DFT results

monoclinic Sr3Mg2In4 (C2/m) was studied in DFT-r2SCAN, where its elastic tensor component C44 equals 27.9 GPa, its elastic tensor component C55 equals 15.7 GPa, its elastic tensor component C66 equals 30.8 GPa, its elastic tensor component C15 equals -8.5 GPa, its elastic tensor component C25 equals 3.5 GPa and its elastic tensor component C35 equals -12.5 GPa.
cubic UTl3 (Pm-3m) was studied in DFT-r2SCAN, where its elastic tensor component C11 equals 86.3 GPa, its elastic tensor component C12 equals 42.9 GPa and its elastic tensor component C44 equals 32.3 GPa.
Within DFT-r2SCAN, rhombohedral YRhF6 (R-3) is found to have an elastic tensor component C15 of -5.4 GPa.
Within DFT-r2SCAN, cubic Ni6PtSb (Fm-3m) is found to have an elastic tensor component C11 of 275 GPa, an elastic tensor component C12 of 156 GPa and an elastic tensor component C44 of 103 GPa.